| Crystal | Space group | Theory | Remark | Computed Eg [eV] |
|---|---|---|---|---|
| AgGa3 | Pm-3m | r²SCAN | - | 0.00 |
| La2NiCoO6 | R-3 | HSE06 | - | 1.26 |
| InSb2Se | C2/m | HSE06 | - | 0.21 |
| LaP3O9·3H2O | P-6 | HSE06 | - | 7.39 |
| RbNaSn2As2 | P3m1 | HSE06 | - | 0.81 |
| CsRb2NpBr8 | P2/m | r2SCAN+rVV10 | - | 0.00 |
| C20H24N2O14Rb2 | P-1 | HSE06 | - | 2.55 |
| CaEr2S4 | Pnma | HSE06 | 4f levels left out | 2.43 |
| ZnC8O4F4·4H2O | P-1 | HSE06 | - | 4.45 |
| C20H26Cl4F2N8P4 | P-1 | HSE06 | - | 4.80 |
| MnNiRuSn | F-43m | r²SCAN | - | 0.00 |
| K2NaThF8 | Pmmm | HSE06 | - | 3.95 |